Simulation summary

When Hf₄AgZnAl₄Ga₂ in P-1 is calculated with PET-OMAD-S (machine-learned potential), the Voigt–Reuss–Hill shear modulus is 77.84 GPa, the Young's modulus (Voigt–Reuss–Hill average) is 191.2 GPa, the largest normal-mode wavenumber at the simulation cell's Brillouin-zone center is 437.8 cm⁻¹ and the enthalpy of mixing ΔH_mix from the C2/m end members Hf₄AgZnAl₆ and Hf₄AgZnGa₆ is -10.38 meV atom⁻¹.

When TiPtSi2 in Pmn21 is calculated with MACE-MPA-0 (machine-learned potential), the Voigt–Reuss–Hill shear modulus is 24.48 GPa and the Young's modulus (Voigt–Reuss–Hill average) is 69.57 GPa.